First-principles data

When a Zn atom (bonded to 4 O; 3.37 Å from the defect) at interstitial H (charge +1; as a hydroxyl; nearest metals Zn at 2.5 Å, Zn at 2.5 Å, In at 2.8 Å, Zn at 3.4 Å and In at 3.5 Å) in a-InGaZnO4 at a low density of 5.53 g/cm³ is calculated with HSE06 on r2SCAN geometries (remark: such values missed their lab check; a learned potential made the glass), the ⁶⁷Zn quadrupolar coupling constant C_Q is 45.7 MHz.